Compound & Symmetry & System & Theory & Result & expt. \\
\hline
La5Ag4Cd & P4/mmm & +1% biaxial strain in the (001) plane & GGA-PBEsol & density of states N(E) averaged over approximately E_F ± 0.2 eV 1.125 states/eV per atom; average in-plane stress (σ_xx + σ_yy)/2 (tensile > 0) 0.326 GPa & - \\
high-temperature BaSiO3 & - & +1.2% biaxial strain in the (001) plane & GGA-PBEsol & optical absorption threshold at 10 per micron 5.933 eV; optical reflectance for 589 nm light 8.382 %; 589 nm refractive index 1.815; k (589 nm) 0.000; 193 nm refractive index 2.368; k (193 nm) 0.381 & unstrained BaSiO3 (P212121): refractive index = 1.67 \\